First-principles data

BiAlCdSe in No. 160 was studied in r2SCAN+D3(BJ), where its volume equals 30 Å³/atom.
Within r²SCAN, SrTi2C2 in I4/mmm (remark: without LO-TO splitting) is found to have a highest zone-center phonon of 560 cm-1.
Within LDA, Nb2PtS4Se2 in No. 12 is found to have a density of states within about 0.2 eV of the Fermi level of 0.191 states/eV per atom.
PbLiSeI in No. 160 was studied in r²SCAN, where its electron effective mass equals 0.34 m_e.
ZnMgO2 in No. 156 (-2% biaxial strain parallel to (0001)) was studied in r²SCAN, where its energy relative to the unstrained cell equals 6.871 meV/atom and its mean in-plane stress, positive in tension equals -4.660 GPa.
Within r²SCAN, Cu2Al2SeSTe2 in C2 is found to have a lowest optical phonon at the zone centre (negative if imaginary) of 60.88 cm⁻¹.
Within GW (G0W0@r2SCAN), HfSSe in P3m1 (-1.5% biaxial strain in the (0001) plane) is found to have a calculated band gap of 1.4 eV.
Within PBEsol+D3(BJ), SnRbSb in No. 160 is found to have a calculated smallest direct gap of 0.519 eV.
PdPt3 in No. 139 was studied in SCAN, where its density of states within about 0.2 eV of the Fermi level equals 1.667 states/eV per atom and its mean Fermi velocity equals 3.258 10⁵ m/s.
orthorhombic NiSi in No. 62 (+4.5% biaxial strain parallel to (001)) was studied in r²SCAN, where its resistivity at 300 K equals 11 μΩ cm. As measured, unstrained NiSi (Pnma) has a resistivity of 20.2 μΩ cm (293 K).
GaNiHf2 in No. 123 was studied in HSE, where its formation energy equals -0.3 eV/atom.
CoTi2N in No. 63 was studied in HSE, where its volume equals 11 Å³/atom.
Within mBEEF, CaSrNCl in No. 160 is found to have a calculated band gap of 2.7 eV.
Within GGA-PBEsol, Cd2HgZnSe4 in Cm (-1.6% biaxial strain in the (001) plane) (remark: doubtful: the gap is so narrow that the bands may be crossed or inverted) is found to have a calculated band gap of 0.1 eV.
GaY3O in No. 221 was studied in LDA, where its volume equals 19 Å³/atom.
M-type TaLuO4 (-2.4% biaxial strain parallel to (001)) was studied in r²SCAN, where its longest distance from O to its first shell of neighbours equals 1.962 Å and its strain normal to the (001) plane equals 2.197 %.